DFT results

Formula & Symmetry & Case & Functional & Computed energy gap [eV] \\
\hline
SrAl$_2$B$_2$O$_7$ & R32 & - & HSE06 & 6.39 \\
ScInCu$_2$O$_4$ & P$\bar{6}$m2 & 2:2 superlattice & HSE06 & 1.92 \\